| crystal | symmetry | case | method | remark | result |
|---|---|---|---|---|---|
| InGaZnO4 | P2/m | zinc-site magnesium complexed with gallium-site tin, Ga and Zn ordered in rows, charge +1, atom: Sn with 5 O at 1.97 to 2.12 Å, part of the defect | r2SCAN ΔSCF | such values missed their lab check, which had only other elements | Sn 3d binding energy minus that of tin substituting for gallium in charge state +1 0.00 eV; Sn 3d BE shift due to initial-state effects, relative to the Sn-on-Ga defect at q = +1 -0.01 eV; final-state relaxation contribution to the Sn 3d BE shift (reference: Sn on the Ga sublattice at charge +1) 0.01 eV |
| low quartz (SiO2) | - | oxygen-site sulfur, ground-state structure at each charge state q | DD-r2SCAN | not checked against measurements | relaxation volume at charge +1, Fermi level at the top of the valence band 12.9 Å3; relaxation volume ΔV_rel of the +1 charge state, Fermi energy at the conduction band edge 33.6 Å3 |